Computed values

According to r2SCAN, uranium nitride (R-3m, no. 166) has a maximum magnetic moment on an individual atom of 1.55 μ_B, a μ0M of 0.00 T, a magnitude of the spin polarisation of the Fermi-level density of states of 0.0 % and an energy of the lowest non-ferromagnetic order relative to the ferromagnetic state of -16.6 meV per magnetic atom. Measurements on UN (phase not stated) find an ordered moment of 0.75 μB (for U, antiferromagnetic sublattice moment).
At the r2SCAN level, CoO4Pd (P2/m, no. 10) (remark: the magnetic order is undecided) shows a maximum magnetic moment on an individual atom of 0.58 μ_B, a μ0M of 0.21 T, a magnitude of the spin polarisation of the Fermi-level density of states of 99 % and an energy of the lowest non-ferromagnetic order relative to the ferromagnetic state of 1 meV per magnetic atom.
At the r2SCAN level, N4Y2Zn3 (P3m1, no. 156) shows a density of 6.19 g/cm3 and an E_coh per atom of 4.45 eV atom⁻¹.
According to r2SCAN, AlN2V (P63/mmc, no. 194) has a calculated lowest direct bandgap of 1.18 eV.
At the r2SCAN level, AsMnNi (P-62m, no. 189) shows a mean atomic volume of 13.7 Å^3/atom.
At the r2SCAN level, ErO4Sb (P21/c, no. 14) (remark: 4f levels left out) shows a calculated lowest direct bandgap of 3.39 eV.
At the r2SCAN level, O7STe2 (Pmn21, no. 31) shows an ion-clamped dielectric constant (r²SCAN) of 3.84.
According to r2SCAN, LaAu2Ga2 (P4/nmm) (no spin) has a mean atomic volume of 20.8 Å^3/atom.
At the vdW-DF-cx level, magnesium alanate (P1, no. 1) shows a mean atomic volume of 9.9 Å^3/atom.
According to r2SCAN, NaPt7Zn4 (I4/mmm, no. 139) has a mean atomic volume of 14.6 Å^3/atom.
At the r2SCAN level, MnV3 (Pm-3n, no. 223) shows a mean atomic volume of 13.1 Å^3/atom.
According to diffusion Monte Carlo on cohesion (with LDA's fixed nodes), bromine (Cmce, no. 64) has an atomisation energy per atom calculated with diffusion QMC of 1.35 eV atom⁻¹. Experimentally, it has a cohesive energy of 1.22 eV per atom (solid, heat of sublimation).